[DD-PBE0 on HSE06 geometries] 4H-silicon carbide, W_{i} center, 4H polytype, charge +1, spin 1/2, about C3v symmetry: total carbon spin population = 0.30 electrons, total silicon spin population = 0.19 electrons, total tungsten spin population = 0.51 electrons
[r²SCAN] alpha-quartz silica, K_{i}-B_{Si}, charge 0, C1 symmetry, local vibrational mode: the 2nd highest of 2, in a phonon gap (remark: the structure may be metastable in r2SCAN; may lie within the host's longitudinal optical band): fraction of the mode's kinetic energy localized on the defect's B atom = 0.64, kinetic energy distribution (KED) fraction for one silicon atom in the vicinity of the defect = 0.10, normalized kinetic energy distribution (KED) weight in the mode for a neighboring O atom 1.43 Å away from the defect's B = 0.04, normalized kinetic energy distribution (KED) weight in the mode for a neighboring O atom 1.44 Å away from the defect's B = 0.04, normalized kinetic energy distribution (KED) weight in the mode for a neighboring O atom 1.51 Å away from the defect's B = 0.02, inclination to the c axis of the motion of the boron atom in the defect = 73 degrees
[CCSD(T)//ωB97X-D3(BJ)] Mo(CO)⁺ + Cl + 2e⁻ channel in electron ionization of gaseous MoCl(CO) (remark: not checked against measurements): thermodynamic threshold energy at 0 K = 11.10 eV
[rev-vdW-DF2] hydroxylated monoclinic HfO2(-111), with 2.3 terminal OH and 2.3 bridging OH per nm², band of the skeletal bend at Hf bonded to five O (mixed with the Hf-O stretch of O bonded to two Hf; skeletal bend at Hf bonded to seven O; the higher in wavenumber of 2 such; one mode per cell) at the reacting site after the step O-H* + Hf(OMe)4 → O-Hf(OMe)3* + MeOH, 1.3 nm² cell (remark: not checked against measurements; the product may have lower forms): out-of-plane IR intensity per cell = 39 km/mol
[r2SCAN with HSE06 band edges] tetragonal zirconia, Ni_{Zr} center (remark: this method missed its lab check on levels): ZPL (e⁻ capture at q = -1) = 3.40 eV, reorganisation energy λ for electron capture by a centre of charge -1 = 1.00 eV, average phonon energy for electron capture in charge state -1 = 54 meV, Huang–Rhys factor S (lower bound, electron capture, q = -1) = 18.3, classical nonradiative multiphonon (NMP) barrier for electron capture in charge state -1 = 1.44 eV, PL band width W(300 K) for electron capture by the -1 state = 0.62 eV
[B2GP-PLYP-D3(BJ)//ωB97X-D3(BJ)] loss of CO from GaH3(CO) to give GaH3 in the gas phase (remark: not checked against measurements): bond dissociation energy (BDE) at 0 K = 0.32 eV
[r2SCAN+rVV10] MeOH adsorbed on bare rutile SnO2(110), coverage 0.78 per nm², intact: Q_Bader(adsorbate), net = 0.05 e, adsorbate-induced shift of the vacuum level = -0.52 eV
[r2SCAN+rVV10 with PBEsol's Born charges and ε∞] perovskite-type SrTiO3 in which lanthanum replaces 1 of the strontium atoms and aluminum replaces 1 of the titanium atoms in 4 formula units, lowest arrangement found, (111) film at -2% biaxial strain, space group P1, pseudocubic axes a ≤ b ≤ c, single domain at 0 K and fixed strain (remark: this method missed its lab check; for one orientation of the dopants; the cell is polar, so this may be a frozen ferroelectric's response; r2SCAN+rVV10 missed a lab check of how strain shifts anatase's soft mode; omits the quantum motion that keeps real SrTiO3 non-polar): induced OOP polarization at 1 MV/cm (dielectrically softer sense) = 6.28 μC/cm2, out-of-plane energy storage density at 1 MV/cm (softer polarity) = 3.13 J/cm³
[r2SCAN on r2SCAN+rVV10 geometries] vitreous Al3O3N, reaction Al-N + H2O → Al-OH + H-N of one molecule with one Al-N bond, at one 1.78 Å bond picked as typical, with the attacked Al bonded to 2 O and 2 N, and the leaving N to 4 Al at angles of 94°, 110° and 116° to the bond (remark: the same calculation in r2SCAN+rVV10 missed its lab check on reaction energies; a learned potential made the glass; other bonds change too; the search is unsure in glasses with a metal; the attacked bond doesn't fully break): overall reaction energy from the free gas molecule and guest-free glass to the product (negative if downhill) = 0.88 eV
[ωB97M-V//ωB97X-D3(BJ)] gaseous CoCl2(tmeda)⁻, anion of: dichloro(tetramethylethylenediamine)cobalt: ground-state 2S + 1 value = 3
[rev-vdW-DF2] SiO adsorbate on Al3Ta(110), Al-terminated (remark: this method missed its lab check on binding energies): ΔG of adsorption at 200 °C and a pressure of 10 Pa, harmonic adsorbate model = -0.98 eV, ΔG of adsorption at 300 °C and a pressure of 10 Pa, harmonic adsorbate model = -0.74 eV, ΔG of adsorption at 400 °C and a pressure of 10 Pa, harmonic adsorbate model = -0.49 eV
[rev-vdW-DF2] reaction 2 Ni(Me-amd)2(g) + SiH4(g) → Ni2Si(s) + 4 CH3CHNCH3(g) + 4 HCN(g) + 4 H2(g), Me-amd: N,N'-dimethylacetamidinate (remark: this method missed its lab check, putting depositions too far uphill): electronic contribution to the reaction energy = 3.97 eV, reaction free energy at 200 °C with each gas at 1 bar = -3.22 eV, reaction free energy at 300 °C with each gas at 1 bar = -4.50 eV, reaction free energy at 400 °C with each gas at 1 bar = -5.78 eV
[B2GP-PLYP-D3(BJ)//ωB97X-D3(BJ)] the gas-phase dissociative electron attachment e⁻ + MnO2Cl → MnO2⁻ + Cl (remark: not checked against measurements; a ground state's spin is unsure; spin-contaminated): thermodynamic threshold energy at 0 K = 1.22 eV
[r2SCAN+rVV10] low-k organosilicate glass (SiCOH) with a 2:3 CH3:Si ratio (Si27C18O45H54 supercell), one CO2 molecule, at one cell's bottleneck, centred 1.95 Å from the nearest atom of the undisturbed glass, closest contact O to H 2.27 Å (remark: the glass is a bond-switching model): hop distance over the barrier = 2.0 angstrom, largest net host-atom displacement for the hop across the barrier = 0.8 angstrom, energy barrier for that single jump from its higher-energy side at coarser settings = 0.03 eV, single-hop migration barrier from the deeper site (coarser settings) = 0.14 eV
[r2SCAN on r2SCAN+rVV10 geometries] amorphous InGaZnO4 with 6.9 OH per nm², surface In atom (bonded to 4 O, and to C of the adsorbate; 1.3 Å below the adsorbate-free surface's top heavy atom) beside intact adsorbed MgCp2, coverage 0.86 per nm² (remark: one small patch, and a learned potential made the glass; the surface is metastable, as it has a lower form; partly dissociated, with a bond stretched by over 18%; a bond of the surface opens): Bader atomic charge q(In) in the electronic ground state = 1.80 e, q_Bader(In) with the core hole (hole charge included) = 2.16 e
[r²SCAN] zinc-blende InP in F-43m, vacancy of P, net spin 0 μB at charge +1 and 1 μB at charge 0 (remark: one charge is never the lowest (negative U); such values missed their lab check): E_rel (q = +1, from the q = 0 geometry) = 0.46 eV, E_rel (q = 0, from the q = +1 geometry) = 0.45 eV
[rev-vdW-DF2] As in place of one Ni atom in the top plane of the ferromagnetic Ni(111) surface: h_As above the clean-surface top atomic plane = 0.12 angstrom, As displacement from the ideal lattice site = 0.12 angstrom, distance from the arsenic atom to its nearest nickel neighbor = 2.49 angstrom, Bader charge on As = -0.14 e, change in the slab's magnetic moment = -2.1 μB, largest host-lattice atomic displacement u_max = 0.02 angstrom
[scalar-relativistic ωB97M-V] an isolated pair of neutral Mn and Br atoms, lowest electronic state found, relative to the separate atoms (remark: not checked against measurements): V(r = 0.6 Å) = 808.5 eV, V(r = 0.7 Å) = 484.5 eV, V(r = 0.8 Å) = 294.3 eV, V(r = 0.9 Å) = 180.6 eV, V(r = 1 Å) = 112.5 eV, V(r = 1.1 Å) = 71.94 eV
[rev-vdW-DF2] NH3 adsorbed on Si/Ti-terminated Ti5Si3(0001) (remark: the program warned about an electronic state): adsorption zero-point energy difference, adsorbed minus free state = 0.1 eV, adsorbate net charge from Bader charge analysis = 0.05 e, adsorption-induced work function shift Δφ for a surface area of 1.44 nm² per adsorbate = -0.60 eV, ω_max of the adsorbate (harmonic) = 3453 cm⁻¹
[r2SCAN on HSE06 geometries] beta-silicon nitride, Ta_{i} center, charge +3, spin 1, about S6 symmetry, nucleus: Si with 4 N at 1.73 to 1.75 Å, 5.77 Å from the atom with the most spin, mean of 6 alike: spin-up minus spin-down electron count in the atom's Voronoi cell = 0.000 electrons
[ωB97M-V//ωB97X-D3(BJ)] electron-impact polar dissociation of SnO gas to O⁻ + Sn⁺ (remark: not checked against measurements; unsure, as CCSD(T) disagrees): thermodynamic threshold energy at 0 K = 10.81 eV
[transition-state theory on r2SCAN+rVV10] amorphous Si36N22C28H54 (SiCN:H, [H] = 39 at.%), reaction Si-C + HF → Si-F + H-C of one molecule with one Si-C bond, at one 1.85 Å bond picked as typical, with the attacked Si bonded to 1 H, 1 N and 2 C, and the leaving C to 1 H and 3 Si at angles of 106°, 110° and 116° to the bond (remark: not checked against measurements; the glass is a bond-switching model; may be several orders of magnitude too high; no tunnelling or back reaction): log10(k/s⁻¹) at 25 °C, with the molecule already next to the bond = -27.1, log10(r/s⁻¹) for the per-bond rate r at 25 °C and an equilibrium gas pressure of 1 bar = -27.1
[ωB97M-V//ωB97X-D3(BJ)] N2H3 + H⁻ channel of DEA to gaseous N2H4, parent molecule: hydrazine (remark: not checked against measurements): thermodynamic threshold energy at 0 K = 2.66 eV
[r2SCAN+rVV10] SF4 at the mono-H-terminated Si(111) surface, one H per topmost Si, coverage 0.87 per nm², intact: shortest nonbonded S···H distance between adsorbate S and surface H = 2.78 angstrom, largest adsorption-induced change in S-F bond length = 0.010 angstrom
[r2SCAN+rVV10] Si0.5Ge0.5(100)(2×1) with one F per dimer atom, etch step F(g) → F (on its neighbour Si), with none of the surface's bonds parted (the first reaction of F• near the Ge-Si back bond of (*Si)2(*SiF)GeF), at a site where one Si atom starts bonded to Si at 2.35, Ge at 2.39, Ge at 2.40, Ge at 2.40 Å, 1.22 nm² cell (remark: this method missed its lab check on barriers; another bond may react more easily; no saddle was found; one random arrangement of the alloy; semilocal DFT tends to lower or remove radicals' barriers): activation energy from the initial state = 0.00 eV
[r2SCAN on r2SCAN+rVV10 geometries] clean Cu(111), surface Cu atom (bonded to 9 Cu; level with the surface's top heavy atom; one of 16 alike): Bader atomic charge q(Cu) in the electronic ground state = -0.03 e, q_Bader(Cu) with the core hole (hole charge included) = 0.45 e
[RPBE on rescaled rev-vdW-DF2 geometries] As in place of one Si atom in the top plane of the Co/Si-terminated CoSi(100) surface (remark: the same calculation in rev-vdW-DF2 missed its lab check on pure metals; the clean slab may be magnetic): ΔE for host + AsH3(g) → host with As in place of one Si + 3/2 H2(g) + Si(s) = -0.44 eV
[r2SCAN ΔSCF] a-In–Ga–Zn–O with cation ratio In:Ga:Zn = 1:3:2, O atom (neighbours Ga at 1.82 Å (which has 4 O), Zn at 1.87 Å (4 O), Ga at 1.88 Å (3 O); 3.06 Å from the defect) at an O vacancy (charge 0; the missing O was bonded to 3 Ga; nearest metals Ga at 1.4 Å, Ga at 1.7 Å, Ga at 1.9 Å, Zn at 3.5 Å and Zn at 3.5 Å) (remark: not checked against measurements; a learned potential made the glass): O 1s core-level binding energy shift relative to the O average in the defect-free film = -0.19 eV
[PBE0-D3(BJ)//ωB97X-D3(BJ)] dissociation of SbHF2 into SbF2 and H in the gas phase (remark: not checked against measurements): bond dissociation energy (BDE) at 0 K = 2.59 eV
[r2SCAN with semicore states] Ga-Zn-O in the amorphous phase (Ga:Zn at. ratio 1:1), Zn atom (bonded to 4 O at 1.87 to 2.02 Å), defect-free, quenched sample 1 (remark: such values missed their lab check; a learned potential made the glass): electric quadrupole interaction constant C_Q(⁶⁷Zn) = -18.8 MHz
[transition-state theory on optB88-vdW//r2SCAN+rVV10] clean (001) surface of C54-TiSi2, reaction MoCl5 → MoCl4* + Cl* at a full inhibitor layer of aniline (bound by aniline → C6H6N* + H*; 4.5 per nm²), less one molecule per cell,, 1.57 nm² cell, gas at 10 Pa (remark: not checked against measurements; from a constrained structure, not a true saddle; its electronic state is in doubt; the inhibitors move aside, over an unknown barrier; the product can fall back, so it assumes a further step that takes 1 s; the slab has a lower form; with estimated vibrations): log10 of net reaction events per site per second at 250 °C, disregarding competing reactions = 2.0, log10 of net reaction events per site per second at 400 °C, disregarding competing reactions = 1.9, log10 of net reaction events per site per second at 550 °C, disregarding competing reactions = -0.2
[HSE] A-type lanthanum oxide, Au_{i} center (remark: a lower state may be missing; spin-orbit coupling matters here, and is left out; less sure for a partly filled d or f shell; r2SCAN misplaces the host's 4f levels; the host's gap may be too narrow; this method missed its lab check): (3+/1+) thermodynamic transition level above the valence band edge = 1.44 eV, (3+/1+) thermodynamic transition level below the conduction band edge = 3.84 eV, (1+/1-) thermodynamic transition level above the valence band edge = 2.92 eV, (1+/1-) thermodynamic transition level below the conduction band edge = 2.35 eV